DFT results

[time-dependent LDA] RaBe2Cl6 in C2: main peak position of the TDDFT energy-loss function = 22.8 eV
[time-dependent LDA] Cs₂LiVCl₆ in Fm3̄m: main peak position of the TDDFT energy-loss function = 22.6 eV
[time-dependent LDA] La₂EuAl₂O₇ in I4/mmm: main peak position of the TDDFT energy-loss function = 31.3 eV
[time-dependent LDA] pyrite-type silicon diphosphide: main peak position of the TDDFT energy-loss function = 20.2 eV
[time-dependent LDA] NaEuCl₄ in P1̄: main peak position of the TDDFT energy-loss function = 19.4 eV
[time-dependent LDA] Li3PCl6 in R3: main peak position of the TDDFT energy-loss function = 20.0 eV
[time-dependent LDA] Cs₃AlCl₆ in Fm3̄m: main peak position of the TDDFT energy-loss function = 21.5 eV
[time-dependent LDA] Rb₂GeCl₆ in Fm3̄m: main peak position of the TDDFT energy-loss function = 22.7 eV